Computed values

formula, symmetry, theory, result
CaB2, P6/mmm, GGA-PBE, crystallographic density Dx 2.80 g/cm3; cohesive energy per atom 4.94 eV atom⁻¹; density of states at the Fermi level 0.32 per eV per atom
Li2CoGeO4, "Pmn2_1, #31", r²SCAN, crystallographic density Dx 4.06 g/cm3; cohesive energy per atom 4.78 eV atom⁻¹